Simulation summary

With derived from displacements and Berry phases for the dielectric response (r²SCAN+U), we obtain for Na<sub>2</sub>CuTiO<sub>4</sub> (sodium copper titanium oxide) in C2/m a lowest polar phonon frequency of 22 cm-1.
Calculations on KAgTa<sub>2</sub>O<sub>6</sub> (potassium silver tantalum oxide) in R32 with DFT-r2SCAN yield a total magnetic moment per atom of 0.00 Bohr magnetons per atom.
Calculations on Cs2PdI2Cl4 in I4/mmm with r²SCAN+rVV10 yield a modulus of elasticity in shear of 11 GPa and a tensile modulus of 28 GPa.
With r²SCAN+rVV10, we obtain for K5Ba2Te3 in R3m a ρ<sub>calc</sub> of 2.50 g cm⁻³, a decomposition energy ΔE<sub>d</sub> (compound minus competing phases) of 98 meV per atom, a cohesive energy of 2.77 eV/atom and a Fermi-level density of states of 0.30 per eV per atom.
Calculations on Nb<sub>2</sub>Zn<sub>3</sub>Ga<sub>3</sub> intermetallic in Fmmm with DFT-r2SCAN yield an average volume per atom of 15.1 Å^3/atom.
Calculations on Y<sub>2</sub>W<sub>3</sub>O<sub>12</sub> (yttrium tungsten oxide) in Pba2 with DFT-r2SCAN yield a modulus of elasticity in shear of 32 GPa and a tensile modulus of 79 GPa.
Calculations on RaBa in Cmcm with DFT-r2SCAN yield an average volume per atom of 70.3 Å^3/atom.
With Boltzmann equation in r²SCAN+U, we obtain for Cu2Pd3O5 in P42/m (temperature: 300) (remark: without scattering by spins) an average κ<sub>lat</sub> (r2SCAN+U, 300 K) of 47.9 W/m-K, a lattice thermal conductivity along the least conductive direction at 300 K (BTE, r2SCAN+U) of 46.33 W/m-K and a κ<sub>L</sub>,max/κ<sub>L</sub>,min at 300 K from the r²SCAN+U phonon BTE of 1.05.
Calculations on SrWON<sub>2</sub> in P3<sub>1</sub> with rev-vdW-DF2 yield a formation energy of -1.59 eV/atom.
Calculations on SbAsSe<sub>3</sub> in C2 with r²SCAN+rVV10 yield a ρ<sub>calc</sub> of 5.19 g cm⁻³, a decomposition energy ΔE<sub>d</sub> (compound minus competing phases) of 24 meV per atom and a cohesive energy of 2.98 eV/atom.
Calculations on KBeAs (potassium beryllium arsenide) in P6<sub>3</sub>/mmc (wavelength: 630, thickness: 600, diameter: 10, bias: 0.5, gap: HSE06, bands: semilocal) with AMSET (on r²SCAN's bands) yield a μ<sub>e</sub> in the photodiode of 51.9 cm²/Vs and a μ<sub>p</sub> in the photodiode of 54.0 cm²/Vs.
With DFT-r2SCAN, we obtain for CoScTe (cobalt scandium telluride) in F-43m a ρ<sub>calc</sub> of 7.05 g cm⁻³, a decomposition energy ΔE<sub>d</sub> (compound minus competing phases) of 148 meV per atom and a cohesive energy of 4.45 eV/atom.
With DFT-r2SCAN, we obtain for ordered NiSb<sub>0.5</sub>As<sub>0.5</sub> in P-6m2 a formation energy of -0.24 eV/atom.
With r²SCAN+rVV10, we obtain for Li2LaSe2 in P-3m1 a total magnetic moment per atom of 0.00 Bohr magnetons per atom.
Calculations on CsGaSb3As in Pnma (temperature: 600, bands: hse06, carriers: electrons, doping: 19) with strained cells' levels (r²SCAN, without spin-orbit coupling) yield a deformation potential constant E<sub>1</sub> for electrons of 2.7 eV.
With DFT-r2SCAN, we obtain for Mg<sub>2</sub>Mn(CN<sub>2</sub>)<sub>3</sub> in P-3m1 a formation energy of -0.60 eV/atom.
With Boltzmann equation in r²SCAN+U, we obtain for Sr<sub>6</sub>Ni<sub>5</sub>O<sub>15</sub> (strontium nickel oxide) in R-3 a wave-like tunneling fraction of the lattice thermal conductivity at 300 K from the Boltzmann transport equation with r2SCAN+U of 41.87 % and a mean relative phonon linewidth at 300 K (r2SCAN+U) of 4.2 %.
With DFT-r2SCAN, we obtain for LiAl3SiAs2 in P3m1 an electronic dielectric permittivity ε<sub>el</sub> (r2SCAN meta-GGA) of 9.83.
Calculations on CrF2 in P42/mnm with DFT-HSE06 yield a computed minimum direct band gap of 3.43 eV.
Calculations on ordered Cs<sub>2</sub>SnBr<sub>1.5</sub>Cl<sub>4.5</sub> in Cm with DFT-r2SCAN yield a κ<sub>L</sub> along b at 300 K (r2SCAN, phonon BTE) of 0.43 W/m-K, a phonon thermal conductivity along the c axis at 300 K from r2SCAN Boltzmann transport calculations of 0.20 W/m-K, a phonon MFP at 50% of cumulative κ<sub>L</sub> at 300 K from the Boltzmann transport equation with r2SCAN of 5.2 nm, a r2SCAN BTE 4ph share of heat-carrying phonon scattering at T = 300 K of 22.0 % and a κ<sub>L</sub> along the highest-κ direction at 300 K (r2SCAN, BTE) of 0.43 W/m-K.
Calculations on Mn<sub>8</sub>FeGe<sub>7</sub>N<sub>16</sub> in P-4 with DFT-r2SCAN yield a compression modulus of 167 GPa.
Calculations on ZrW<sub>3</sub>O<sub>8</sub> (zirconium tungsten oxide) in Pm-3m with r²SCAN+U yield a formation energy of -2.44 eV/atom.
With DFT-PBEsol, we obtain for V2Be3Zn in P63/mmc a total magnetic moment per atom of 0.00 Bohr magnetons per atom.
With Boltzmann equation in PET-MAD, on a structure that the potential relaxed and DFT didn't, we obtain for Ga<sub>3</sub>AsTe<sub>3</sub> in Amm2 (temperature: 300) a relative coherence contribution to the lattice thermal conductivity at 300 K (BTE, machine-learned potential) of 2.00 %, a proportion of heat-carrying phonon scattering due to 4-phonon interactions at 300 K (Peierls-Boltzmann equation, machine-learning force field) of 18.0 %, a phonon MFP at 50% of cumulative κ<sub>L</sub> at 300 K from the Boltzmann transport equation with an MLIP of 17.5 nm, a κ<sub>lat</sub> (a axis, 300 K, MLIP-BTE) of 4.23 W/m-K, a b-axis lattice thermal conductivity at 300 K (machine-learned interatomic potential, phonon BTE) of 1.94 W/m-K and a κ<sub>ph</sub> ∥ c (300 K, BTE, ML potential) of 1.37 W/m-K.
Calculations on Ba6Ga2N6H3F in P-1 with SCAN yield an average volume per atom of 18.3 Å^3/atom.
With r²SCAN+D4, we obtain for BiSc<sub>2</sub>Te<sub>3</sub> (bismuth scandium telluride) in P-3m1 a computed band gap E<sub>g</sub> of 0.00 eV.
Calculations on Li2NiCuH6 in Fm-3m (spin-orbit: if heavy) with r²SCAN with the coupling to phonons yield a Sommerfeld coefficient γ (r2SCAN, SOC-corrected where applicable) of 4.78 mJ/(mol K²).
With r²SCAN+rVV10, we obtain for the (0001) surface of BiInS2 in R-3m a γ<sub>surf</sub> of 0.28 J m-2.
As measured, GeO2 (rutile, P42/mnm) has a band gap of 4.6 eV. Calculations on GeO<sub>2</sub> in Pbca with HSEsol yield a computed band gap E<sub>g</sub> of 4.41 eV.
Calculations on NiGeO<sub>3</sub> (100) in C2/m with r²SCAN+U yield a γ<sub>surf</sub> of 0.43 J m-2.
With DFT-r2SCAN, we obtain for Na<sub>3</sub>PO<sub>4</sub> in R3c a modulus of elasticity in shear of 30.3 GPa and a tensile modulus of 75.7 GPa.
Calculations on LiAgSb (lithium silver antimonide) in F-43m with DFT-r2SCAN yield a modulus of elasticity in shear of 14 GPa and a tensile modulus of 40 GPa.